At the r2SCAN+rVV10 level, SiH3(NMe2) adsorbed on Si(100)-(2×1), with one Cl on each dimer atom (coverage 0.85 per nm², intact) shows a closest-contact distance between adsorbate N and surface Cl atoms not bonded to each other of 3.08 Å.